N at the Σ3(110) twist GB in bcc Mo (1.19 solute atoms per nm²) was studied in PBEsol (remark: the same calculation in r2SCAN missed its lab check), where its ΔE$_{seg}$ of the lowest-energy segregation site vs. the most stable bulk Mo site (negative = favourable) equals -1.35 eV.